DFT results

## CF3COOH adsorption complex on OH-covered amorphous Al2O3, with 7.2 OH groups/nm², coverage 0.90 × 10¹⁴ cm⁻², molecular state
rev-vdW-DF2//r2SCAN+rVV10 results
remark: not checked against measurements; one small patch, and a learned potential made the glass; the surface is metastable, as it has a lower form; at best metastable, as a reacted form is lower in r2SCAN+rVV10
adsorption energy (negative if bound): -1.24 eV

## dried a-SiO2 slab with a free OH coverage of 1.4 nm⁻² and strained Si exposed at the surface, F atom (bonded to Si of the surface; one of 2 alike) of reacted HfF4 (split into F2Hf (on O) and 2 × F (on Si)), coverage 0.69 × 10¹⁴ cm⁻²
PBEsol ΔSCF on r2SCAN+rVV10 geometries results
remark: not checked against measurements; one small patch, and a learned potential made the glass; the surface is metastable, as it has a lower form; other products may be lower
F 1s BE shift (reference: F attached to Hf in HfF4 vapor): -0.29 eV

## vapor-phase elimination of atomic Cl from RuCl2(CO)3 to give RuCl(CO)3
r2SCAN-D4//ωB97X-D3(BJ) results
remark: not checked against measurements
BDE(0 K): 3.17 eV

## the gas-phase dissociation Ti(NMe2)2⁺ → Ti(NMe2)⁺ + NMe2
ωB97M-V//ωB97X-D3(BJ) results
remark: not checked against measurements
dissociation energy at 0 K: 3.56 eV